AlAgGeSe<sub>2</sub>S<sub>2</sub> (C2, monoclinic)
functional: r2SCAN
mean Se–neighbor distance (3 nearest neighbors): 2.477 Å
mean S–neighbor distance (3 nearest neighbors): 2.358 Å

Zr<sub>2</sub>VSe<sub>3</sub>S<sub>3</sub> (P1, triclinic)
functional: r²SCAN+D3(BJ)
mean Se–neighbor distance (3 nearest neighbors): 2.635 Å